First-principles data

With r2SCAN+rVV10, we obtain for Tl4InCl5 (space group I4) a theoretical energy band gap of 2.4 eV.

Calculations on Ir-193 Moessbauer spectrometry of CaIrSn (space group P4/nmm) with r2SCAN yield an isomer shift (IS) at the Ir site relative to Ir metal of -0.63 mm/s.

With r2SCAN, we obtain for tetragonal Mn3Ge (space group I4/mmm) a Mn 3d orbital occupancy per atom of 5.8, a centroid of the occupied Mn 3d PDOS (EF = 0) of -2.80 eV, a Ge 4s orbital occupancy per atom of 1.5, a centroid of the occupied Ge 4s PDOS (EF = 0) of -10.04 eV, a Ge 4p orbital occupancy per atom of 3.4 and a centroid of the occupied Ge 4p PDOS (EF = 0) of -4.38 eV.

Calculations on Tl3CeSm2S6 (space group C2/m) with r2SCAN+rVV10 yield an average electron effective mass of 5.50 mₑ.

Calculations on Sc2Pt4InSi (space group Amm2) with r2SCAN yield a reflectivity at 450 nm of 42 %, a reflectivity at 550 nm of 48 %, a reflectivity at 633 nm of 49 % and a reflectivity at 650 nm of 49 %.

With r2SCAN+rVV10, we obtain for RbKNp2Cl8 (space group P-1) a net magnetic moment μ of 0.0 Bohr magnetons per atom.

Calculations on Zr3Co2CuAl3 (space group P-62m) with r2SCAN yield an unscreened Drude plasma energy of 2.33 eV, a lowest principal unscreened plasma frequency of 1.11 eV, a first (lowest) plasmon energy of 16.53 eV, a solar energy absorption of an opaque layer of 42 %, a luminous transmittance T_lum for a 10 nm thin film of 16 % and a hyperbolic bandwidth of 0.08 eV.

With r2SCAN, we obtain for Ca2Au4ZnSi3 (space group P-4m2) a modulus of elasticity in shear of 31.0 GPa, a modulus of elasticity in tension of 84.3 GPa, a lateral contraction ratio ν of 0.36, a D_calc of 8.85 g/cm3, a hydrostatic bulk modulus of 99.4 GPa and a universal anisotropy index (5G_V/GR + KV/KR − 6) of 0.43.

Calculations on La3Pd4Au2 (space group C2/m) with r2SCAN yield an electronic density of states N(EF) with SO coupling of 0.48 per eV per atom.

With r2SCAN, we obtain for RhCu6Au2 (space group Amm2) a magnitude of ms(Rh) with SOC of 0.41 μB and a total spin moment M_spin with spin–orbit coupling (SOC) of 0.39 μB per formula unit.

With r2SCAN, we obtain for Ti2Pt2InBi (space group I-42d) a VB1–VB2 splitting of 0.00 eV.

With r2SCAN, we obtain for TaMnCoRu (space group F-43m) an imaginary part of the interband dielectric function at 3 eV of 31 and an imaginary part of the interband dielectric function at 5 eV of 15.

Calculations on Sr2RuIrO6 (space group R-3) with r2SCAN yield a local magnetic moment on Ru of 1.33 μB, a local magnetic moment on Ir of 0.32 μB and a local magnetic moment on O of 0.13 μB.

Calculations on Rh2Ga9 (space group Pc) with r2SCAN yield a formation energy per atom of -0.3 eV atom⁻¹.

Calculations on Mn2FeSi (space group Pmmm) with r2SCAN yield an ε1 at 633 nm of 3.2 and an Im(ε) at 633 nm of 27.

Calculations on manganese(II) tungstate (MnWO4) (space group Cmcm) with r2SCAN+U yield an average electron effective mass of 6.50 mₑ.

Calculations on Mg3Rh5Si2 (space group P4/mbm) with r2SCAN yield an avg. Bader vol. (Mg) of 5.6 Å3, an avg. Bader vol. (Rh) of 22.5 Å3 and an avg. Bader vol. (Si) of 9.7 Å3.

With r2SCAN, we obtain for MoNiPt2 (space group I4/mmm) an ε1 at 633 nm of 12 and an Im(ε) at 633 nm of 37.

With r2SCAN, we obtain for Sr2NiRh3As4 (space group P-4m2) a ħω_p of 4.18 eV, a r.m.s. Fermi speed of 4.47 ×10⁵ m/s, an interconnect figure of merit ρλ of 13.4 ×10⁻¹⁶ Ω m², a ħω_p,min of 2.62 eV, a largest intraband plasma frequency of 4.77 eV and a ρλ product along the best axis of 10.2 ×10⁻¹⁶ Ω m².

Calculations on Sc2Mg6Zr (space group P6/mmm) with r2SCAN yield a luminous transmittance T_lum for a 10 nm thin film of 32 %, a hyperbolic bandwidth of 0.00 eV and an average interband dielectric loss factor ε″ over the 800–2500 nm band of 36.

With r2SCAN, we obtain for Rb2TaPo3O12 (space group R-3m) a density of electronic states at εF of 0.18 per eV per atom.

With r2SCAN, we obtain for LiDySn (space group P63mc) a density of electronic states at εF of 0.18 per eV per atom.

Calculations on BaCeCrN4 (space group P21/m) with r2SCAN shifted to the HSE06 gap yield a refractive index (589 nm, nearly ⊥ ab plane) of 2.77, a refractive index along the b axis at 589 nm of 3.22 and a refractive index at 589 nm for light polarized at 5° to a of 3.40.

With r2SCAN shifted to the HSE06 gap, we obtain for Ca2CdN2 (space group I4/mmm) a theoretical absorption edge offset above Eg of 1.21 eV, a direct absorption edge (α = 10 μm⁻¹) of 2.71 eV, a direct absorption coefficient at 589 nm of 1.1 per μm and an ideal solar conversion efficiency of a 0.5 micron thick PV cell without phonon-assisted absorption of 7.3 %.

Calculations on K3AsO3S (space group R3c) with r2SCAN yield a main component Vzz of the EFG tensor at K of -2.79 ×10²¹ V/m², a quadrupole asymmetry parameter for potassium of 0.68, a K quadrupolar coupling constant CQ (absolute value) of 4.07 MHz, a highest K NQR frequency of 2.19 MHz, a main component Vzz of the EFG tensor at As of 5.17 ×10²¹ V/m² and a quadrupole asymmetry parameter for arsenic of 0.00.

Calculations on La2Pd4Pt2Ge (space group I4/mmm) with r2SCAN (remark: elastically unstable) yield a D_calc of 11.1 g/cm3.

With r2SCAN, we obtain for La2RhSi (space group Amm2) an avg. Bader vol. (La) of 24.2 Å3, an avg. Bader vol. (Rh) of 26.6 Å3 and an avg. Bader vol. (Si) of 25.3 Å3.

Calculations on RbYbBr3 (space group Pnma) with HSE06 yield a theoretical energy band gap of 3.1 eV.

Calculations on La2RhIrAs2O2 (space group P-4m2) with r2SCAN yield a perceptual lightness L* of 67, an a* (CIELAB colour) of -7, a CIELAB yellow-blue coordinate b* of 0.00 and a CIE 1976 a,b chroma of 7.

Calculations on Mg3CoPd2In3 (space group P-62m) with r2SCAN yield an avg. Bader vol. (Mg) of 6.3 Å3, an avg. Bader vol. (Co) of 18.1 Å3, an avg. Bader vol. (Pd) of 27.6 Å3 and an avg. Bader vol. (In) of 23.6 Å3.

Calculations on Zr6MnGe2 (space group P-62m) with r2SCAN yield a T_Curie of 286 K.

With r2SCAN+U+rVV10, we obtain for Tl3MnIn3Cl8 (space group R-3m) an avg. Bader vol. (Tl) of 32.1 Å3, an avg. Bader vol. (Mn) of 11.6 Å3, an avg. Bader vol. (In) of 31.1 Å3 and an avg. Bader vol. (Cl) of 31.3 Å3.